Computed values

MgPt8 in I4/mmm | DFT (r2SCAN) | crystallographic density Dx 19.23 g cm⁻³ | energy above the convex hull of competing phases 16 meV per atom | cohesive energy 5.53 eV/atom | total density of states (TDOS) at EF 0.91 per eV per atom
IrIn31Sb32 in Cm, (511) surface | DFT (r2SCAN) (remark: on the IrIn16Sb15 side of (511), next to Ir) | dissociation barrier of adsorbed CH4 (r2SCAN) 0.18 eV | r2SCAN transition-state energy for CH4 dissociation -0.14 eV | adsorption energy ΔE_ads of CH4 dissociated into neighboring fragments, calculated with r2SCAN -0.51 eV
NbAsO5 in P-1 | DFT (r2SCAN) | shear modulus 96 GPa | E-modulus 238 GPa
BaSrC3 in P-1, (0 0 1) face | r²SCAN+rVV10 | surface energy 0.81 J m⁻²
Cs2AgCrTe4 in Fddd | hybrid DFT (HSE06) | calculated energy gap 0.00 eV
ThMo6Se3S5 in R3 | r²SCAN+rVV10 | bulk modulus B0 104 GPa
MgZnAlO2(BO3) in P2/m, (0 1 0) face | DFT (r2SCAN) | surface energy 1.25 J m⁻²
La5RuS4 in I4/m | DFT (r2SCAN) | ΔHf -1.96 eV/atom
V7Si16 in F222 | DFT (r2SCAN) | Wulff-averaged surface energy 1.21 J m⁻² | largest {hkl} Wulff area fraction 55 % | ECS flatness 2.67 | elongation of the equilibrium morphology 1.02 | Wulff crystal sphericity 0.78 | formation energy of a 5 nm nanoparticle -0.203 eV/atom
Ti4Os5Ge in P2_1/m, (1 0 0) face | DFT (r2SCAN) | WF 3.39 eV
MgHf14N14Cl14 in R-3 | DFT (r2SCAN) | bulk modulus B0 61 GPa
Zr15WN16 in P-3m1 | DFT (r2SCAN) | bulk modulus B0 260 GPa